{"formula": "HgGeF6", "sg": "R-3", "xc": "AM05", "formation energy [eV/atom]": -2.22}